DFT results

Compound; System; Functional; Force pulling the Cl back (at 10.46 fs) [eV/Å]; Force pulling the Cl back (at 23.32 fs) [eV/Å]; Force pulling the Cl back (at 38.99 fs) [eV/Å]; Force pulling the Cl back (at 55.83 fs) [eV/Å]; Force pulling the Cl back (at 75.48 fs) [eV/Å]
GaN(0001) with 75% of a monolayer of Cl, counted per top Ga atom; recoil ejection of Cl from the surface, outermost Cl atom with 1 Cl-Ga bond to the surface, 4.642 eV recoil along the outward surface normal, 1.05 nm² cell, 0 K, single trajectory; r²SCAN molecular dynamics; 2.40; 1.98; 1.36; 0.94; 0.39